{"compound": "ordered In₀.₅Al₀.₅N", "system": "(010) slab, about 12 Å thick (on the ordered crystal's own axes), with Y for the outermost In", "method": "r²SCAN", "ionization energy [eV]": 3.04}
{"compound": "intermetallic RuNiAl₆", "space_group": "P6̄m2, No. 187", "method": "r²SCAN", "density of states within about 0.2 eV of the Fermi level [states/eV per atom]": 0.309}
{"compound": "lithium osmium oxide (LiOsO₃)", "space_group": "R3̄c, No. 167", "system": "(112̄0) surface, 7.6 Å film", "method": "MACE-MPA-0 (machine-learned potential)", "surface energy [J/m2]": 1.26}
{"compound": "InBNP (112̄0)", "space_group": "P3m1, No. 156", "system": "6.8 Å film", "method": "PW91", "ionization energy [eV]": 4.82}
{"compound": "lutetium indium aluminum oxide (Lu₃InAl₄O₁₂)", "space_group": "R3, No. 146", "method": "r²SCAN", "formation energy [eV/atom]": -3.34}
{"compound": "zirconium platinum silicide (ZrPtSi₂)", "space_group": "Pmn2₁, No. 31", "method": "GGA-PBEsol", "lattice constant a [Å]": 4.065, "lattice constant b [Å]": 5.749, "lattice constant c [Å]": 5.293, "density [g/cm³]": 9.197, "mean distance to the nearest neighbour [Å]": 2.572, "shortest distance between two atoms [Å]": 2.504}
{"compound": "ordered MoS₀.₇₅Te₁.₂₅", "space_group": "Pm, No. 6", "system": "2D slab, 2 layers", "method": "r2SCAN+rVV10", "remark": "doubtful", "work function [eV]": 5.09}
{"compound": "ordered Mg₀.₇₅Zn₀.₂₅Te₀.₈₇₅Se₀.₁₂₅", "space_group": "Imm2, No. 44", "method": "optB88-vdW", "remark": "doubtful: it includes the strain energy of another functional's geometry", "energy of mixing from Mg3ZnTe4 and Mg3ZnSe4 in the Cmmm structure [meV/atom]": 1.511}
{"compound": "hexagonal CdTe (112̄0)", "system": "6.9 Å film", "method": "GGA-PBEsol", "electron affinity [eV]": 3.62, "lab value": "CdTe (cubic, F-43m): electron affinity = 4.28 eV"}
{"compound": "Cd₃Br₄Cl₂", "space_group": "P1̄, No. 2", "method": "r2SCAN+D4", "remark": "doubtful", "hole mass (harmonic mean over directions) [m_e]": 1.220}
{"compound": "LaRu4P12", "space_group": "Im-3", "system": "neutral Ru interstitial, 34-atom cell", "method": "r²SCAN", "density of states within about 0.4 eV of the Fermi level [states/eV per atom]": 0.165}
{"compound": "L12 Au3Ni", "space_group": "Pm-3m", "method": "GGA-PBEsol", "remark": "doubtful", "density of states within about 0.2 eV of the Fermi level [states/eV per atom]": 0.614}
{"compound": "ordered Sn₀.₅Si₀.₅O₂", "space_group": "Cmmm, No. 65", "system": "N_O defect (4-fold site), under +3% of biaxial strain in the (010) plane ({110} on the underlying tetragonal axes), 12.5% N", "method": "r2SCAN+D3(BJ)", "net spin moment of the cell [μB]": 1, "largest spin moment on one atom [μB]": 0.343}
{"compound": "ordered Mg₀.₄Zn₀.₆Te", "space_group": "Cm, No. 8", "system": "In_Zn defect (site 3 of 3), 1 in 9", "method": "GGA-PBE", "calculated widest gap near the Fermi level [eV]": 1.044, "calculated gap between filled and empty levels [eV]": 0.000}
{"compound": "calcium magnesium silicide (CaMgSi)", "system": "(010) slab, about 9 Å thick, with Pb for the outermost Mg", "method": "GGA-PBEsol", "mean distance to the nearest neighbour [Å]": 2.818, "height between the outermost atoms [Å]": 7.460, "distance from a replaced site to the nearest atom of the rest of the film [Å]": 2.824}
{"compound": "zinc tin oxide (ZnSnO₃)", "space_group": "R3c, No. 161", "system": "Ga_Zn defect, 1 in 8", "method": "GGA-PBE", "lattice constant a [Å]": 5.359, "lattice constant c [Å]": 14.31, "mean distance from the doped site to its 3 nearest neighbours [Å]": 1.966, "change in volume per atom [%]": 0.954}
{"compound": "intermetallic Li₂Mg (100)", "space_group": "Cmcm, No. 63", "system": "7.3 Å film", "method": "BLYP", "remark": "doubtful", "density of states within about 0.4 eV of the Fermi level [states/eV per atom]": 0.558}
{"compound": "lithium bromide (LiBr)", "space_group": "I4/mmm, No. 139", "system": "neutral Li_Br defect, under +2% of biaxial strain in the (001) plane, 32-atom cell", "method": "GGA-PBE", "mean outward shift of the defect site's first shell of neighbours [Å]": -0.201, "largest shift of a host atom [Å]": 0.705}
{"compound": "hcp Tb", "space_group": "P63/mmc", "system": "(0001) surface, 5.6 Å film", "method": "r²SCAN", "work function [eV]": 3.75, "lab value": "Tb (hcp, P63/mmc): work function = 3.09 eV (photoelectric)"}
{"compound": "rock-salt PbTe", "space_group": "Fm-3m", "system": "neutral Li interstitial, 32-atom cell", "method": "GGA-PBEsol", "largest shift of a host atom [Å]": 0.268}
{"compound": "ordered In₀.₅Al₀.₂₅Ga₀.₂₅N", "space_group": "Pm, No. 6", "system": "neutral In_Ga defect, 32-atom cell, from the pure elements", "method": "MACE-MPA-0 (machine-learned potential)", "formation energy [eV]": 1.31}
{"compound": "Mg₃NH₃", "space_group": "Pm3̄m, No. 221", "system": "Li_Mg defect, 1 in 12", "method": "GGA-PBEsol", "substitution energy [eV]": 1.98}
{"compound": "BaSi", "system": "(001) film, about 10 Å thick, with La for the outermost Ba", "method": "GGA-PBE", "work function [eV]": 2.92}
{"compound": "cadmium sulfide (CdS)", "space_group": "I4/mmm, No. 139", "system": "under +3% of biaxial strain in the (001) plane", "method": "GGA-PBEsol", "lattice constant a [Å]": 3.937, "lattice constant c [Å]": 5.293}
{"compound": "ordered Hf₀.₅Zr₀.₅N", "space_group": "P4/mmm, No. 123", "method": "r²SCAN", "density of states within about 0.4 eV of the Fermi level [states/eV per atom]": 0.300}
{"compound": "ZrSnS4", "space_group": "P2/m", "system": "sheet, 1 layer", "method": "TPSS", "electron affinity [eV]": 6.25}
{"compound": "SiO₂", "space_group": "P1, No. 1", "system": "N_O defect (site 3 of 8), 1 in 16", "method": "GGA-PBE", "net spin moment of the cell [μB]": 1, "largest spin moment on one atom [μB]": 0.509}
{"compound": "ScSb₃Se₂Te₄", "space_group": "Cm, No. 8", "system": "neutral Sb_Te defect (site 4 of 4), 30-atom cell", "method": "PBE+D3(BJ)", "mean outward shift of the defect site's first shell of neighbours [Å]": -0.057, "largest shift of a host atom [Å]": 0.134}
{"compound": "tantalum vanadium oxide (TaVO₅)", "space_group": "Pnma, No. 62", "system": "Zr_Ta defect, 1 in 4", "method": "SCAN", "remark": "doubtful: it includes the strain energy of another functional's geometry", "substitution energy [eV]": 0.88}
{"compound": "intermetallic Li₄Mg (100)", "space_group": "C2/m, No. 12", "system": "13.7 Å film", "method": "GGA-PBEsol", "work function [eV]": 3.15}
{"compound": "ordered Na₀.₅Li₀.₅AuGe", "space_group": "Imm2, No. 44", "system": "neutral Vac_Na defect, 24-atom cell, from the pure elements", "method": "GGA-PBEsol", "formation energy [eV]": 1.68}
{"compound": "scandium indium aluminum nitride (ScInAlN₃)", "space_group": "P3m1, No. 156", "system": "neutral Vac_Al defect, 24-atom cell, from the pure elements", "method": "GGA-PBE", "formation energy [eV]": 7.04}